Computed values

Pt2LaSi (space group R-3m) / optB86b-vdW / DOS near EF (about ±0.2 eV) 0.448 states/eV per atom / avg. Fermi velocity vF 6.186 10⁵ m/s
Al5AgMoW (space group P4/mmm), +3.6% (100) biaxial strain, out-of-plane dimension fixed / PBEsol / DOS near EF (about ±0.2 eV) 0.222 states/eV per atom
Ta4VC5 (space group C2/m), at 6 GPa / PBE / DOS near EF (about ±0.2 eV) 0.361 states/eV per atom
NiSi2 (space group Fm-3m) / r2SCAN / DOS near EF (about ±0.2 eV) 0.273 states/eV per atom / avg. Fermi velocity vF 6.667 10⁵ m/s
Hf2Si (space group R-3m) / LDA / DOS near EF (about ±0.2 eV) 0.369 states/eV per atom / avg. Fermi velocity vF 3.100 10⁵ m/s
InGaSbBr (space group P3m1) / rev-vdW-DF2 / DOS near EF (about ±0.2 eV) 0.263 states/eV per atom
Ge2Si5C (space group Pmm2), shear strain of +1.8% between the [010] and [001] directions / PBEsol / DOS near EF (about ±0.2 eV) 0.053 states/eV per atom / energy relative to the unstrained structure 1.431 meV/atom / shear stress 1.412 GPa
Ni2GeSi (space group Pmn21), +2% uniaxial strain along [100] / PBE / DOS near EF (about ±0.2 eV) 0.277 states/eV per atom / energy relative to the unstrained structure 1.977 meV/atom / stress along the uniaxial loading direction (positive for tension) 2.218 GPa
RhRu3 (space group P-6m2) / r2SCAN / DOS near EF (about ±0.2 eV) 0.829 states/eV per atom / avg. Fermi velocity vF 5.573 10⁵ m/s / arithmetic mean of the Voigt and Reuss shear moduli 177.4 GPa / isotropic Young's modulus in the Voigt–Reuss–Hill (VRH) scheme 449.6 GPa / second-order elastic constant C11 577.9 GPa / second-order elastic constant C12 198.2 GPa
PtTe (space group P42/mmc) / PBEsol / DOS near EF (about ±0.2 eV) 0.117 states/eV per atom
ordered Ba0.5Ca0.5MnBi2 (space group P4mm) / r2SCAN (remark: not the ground state; doubtful) / DOS near EF (about ±0.2 eV) 0.492 states/eV per atom
ZrCu2Ag (space group Fm-3m) / PBE / DOS near EF (about ±0.2 eV) 0.757 states/eV per atom / avg. Fermi velocity vF 4.043 10⁵ m/s / arithmetic mean of the Voigt and Reuss shear moduli 35.88 GPa / isotropic Young's modulus in the Voigt–Reuss–Hill (VRH) scheme 98.08 GPa / second-order elastic constant C11 142.6 GPa / second-order elastic constant C12 112.8 GPa
ReTaS4 (space group P-6m2), same cell size and shape as TaReSe4 / r2SCAN / DOS near EF (about ±0.2 eV) 0.633 states/eV per atom
Zn2Cu3 (space group R-3m) / PBE / DOS near EF (about ±0.2 eV) 0.263 states/eV per atom
CdSc6B2Sb (space group P4/mmm) / PBEsol / DOS near EF (about ±0.2 eV) 0.749 states/eV per atom
SnHfP2I2 (space group Pm) / PBE+D3(BJ) / DOS near EF (about ±0.2 eV) 0.324 states/eV per atom